amorphous oxide of In and Ga in the atomic ratio 1:1, O atom (bonded to 3 In at 2.04 to 2.10 Å), defect-free, quenched sample 7 / LAK on r2SCAN geometries (remark: such values missed their lab check; a learned potential made the glass) / C_Q(¹⁷O) 4.56 MHz
amorphous 2:3:1 indium-gallium-zinc oxide, O atom (bonded to 1 In and 2 Ga; to 2 In and 2 Ga without the defect; 2.35 Å from the defect) at an O vacancy (charge +2; the missing O was bonded to 1 In and 2 Ga; nearest metals In at 1.9 Å, Ga at 2.5 Å, Ga at 2.6 Å, Ga at 3.0 Å and Ga at 3.3 Å) / DFT-r2SCAN (remark: such values missed their lab check; a learned potential made the glass) / C_Q(¹⁷O) 5.08 MHz / quadrupolar asymmetry parameter η$_{Q}$ 0.34
amorphous In-Ga-Zn oxide (In:Ga:Zn = 3:2:1), O atom (bonded to 3 In at 2.08 to 2.10 Å), defect-free, quenched sample 5 / LAK on r2SCAN geometries (remark: such values missed their lab check; a learned potential made the glass) / C_Q(¹⁷O) 4.19 MHz
amorphous In-Ga oxide (In:Ga = 1:5), O atom (bonded to 3 Ga at 1.87 to 1.98 Å), defect-free, quenched sample 5 / LAK on r2SCAN geometries (remark: such values missed their lab check; a learned potential made the glass) / C_Q(¹⁷O) 6.28 MHz
amorphous 1:3:2 indium-gallium-zinc oxide, O atom (bonded to 2 Ga and 1 Zn; 3.06 Å from the defect) at interstitial H (charge -1; as H on metal; nearest metals Ga at 1.6 Å, Zn at 2.3 Å, Zn at 2.4 Å, Ga at 2.7 Å and Zn at 3.1 Å) / LAK on r2SCAN geometries (remark: such values missed their lab check; a learned potential made the glass; usually not the lowest form at this charge; the sign means little, as η is near 1) / C_Q(¹⁷O) 4.15 MHz
amorphous In-Ga-Zn oxide (In:Ga:Zn = 2:1:2), O atom (bonded to 1 In, 1 Ga and 1 Zn; to 2 In, 1 Ga and 1 Zn without the defect; 2.43 Å from the defect) at an O vacancy holding two H (charge +2; as one H on metal and a hydroxyl; the missing O was bonded to 2 In and 1 Zn; nearest metals In at 1.8 Å, Zn at 2.5 Å, Zn at 2.7 Å, In at 2.8 Å and Zn at 3.2 Å) / LAK on r2SCAN geometries (remark: such values missed their lab check; a learned potential made the glass; the structure isn't a minimum in HSE06; includes a lasting rearrangement of the glass) / C_Q(¹⁷O) 4.13 MHz
amorphous In-Ga oxide (In:Ga = 1:2), O atom (bonded to 1 In and 2 Ga; 2.42 Å from the defect) at interstitial H (charge -1; as H on metal; nearest metals Ga at 1.6 Å, In at 2.5 Å, Ga at 2.7 Å, Ga at 2.8 Å and In at 3.5 Å) / DFT-r2SCAN (remark: such values missed their lab check; a learned potential made the glass; usually not the lowest form at this charge; includes a lasting rearrangement of the glass) / C_Q(¹⁷O) 6.57 MHz / quadrupolar asymmetry parameter η$_{Q}$ 0.65
amorphous 1:4:1 indium-gallium-zinc oxide, O atom (bonded to 2 In and 1 Ga at 1.81 to 2.23 Å), defect-free, quenched sample 3 / r2SCAN with semicore states (remark: such values missed their lab check; a learned potential made the glass) / C_Q(¹⁷O) 5.42 MHz
amorphous oxide of In and Ga in the atomic ratio 3:1, O atom (bonded to 4 In; 2.72 Å from the defect) at an O vacancy holding one H (charge -1; as H on metal; the missing O was bonded to 4 In; nearest metals In at 2.0 Å, In at 2.3 Å, In at 2.3 Å, In at 2.3 Å and In at 3.6 Å) / LAK on r2SCAN geometries (remark: such values missed their lab check; a learned potential made the glass; it may ionize in a larger cell; metals trap two of the electrons, and in HSE06 such forms are almost never as stable as charge +1; the sign means little, as η is near 1) / C_Q(¹⁷O) -2.16 MHz
low-density amorphous InGaZnO$_{4}$ (5.24 g/cm³), O atom (bonded to 1 In and 2 Ga; 3.63 Å from the defect) at interstitial H (charge -1; as a hydroxyl; nearest metals Zn at 2.6 Å, In at 2.7 Å, Ga at 3.4 Å, Ga at 3.5 Å and Zn at 3.6 Å) / DFT-r2SCAN (remark: such values missed their lab check; a learned potential made the glass; metals trap two of the electrons, and in HSE06 such forms are almost never as stable as charge +1; includes a lasting rearrangement of the glass) / C_Q(¹⁷O) 4.65 MHz / quadrupolar asymmetry parameter η$_{Q}$ 0.20
amorphous In-Zn oxide (In:Zn = 1:5), O atom (bonded to 4 Zn; 3.12 Å from the defect) at an O vacancy (charge +2; the missing O was bonded to 4 Zn; nearest metals Zn at 2.2 Å, Zn at 2.2 Å, Zn at 2.3 Å, Zn at 2.6 Å and In at 2.9 Å) / HSE06 on r2SCAN geometries (remark: such values missed their lab check; a learned potential made the glass) / C_Q(¹⁷O) 1.88 MHz
amorphous oxide of Ga and Zn in the atomic ratio 5:1, O atom (bonded to 3 Ga; 3.49 Å from the defect) at interstitial H (charge -1; as a hydroxyl; nearest metals Zn at 2.5 Å, Ga at 2.5 Å, Ga at 2.5 Å, Ga at 2.6 Å and Ga at 2.8 Å) / DFT-r2SCAN (remark: such values missed their lab check; a learned potential made the glass; metals trap two of the electrons; includes a lasting rearrangement of the glass) / C_Q(¹⁷O) 4.30 MHz / quadrupolar asymmetry parameter η$_{Q}$ 0.61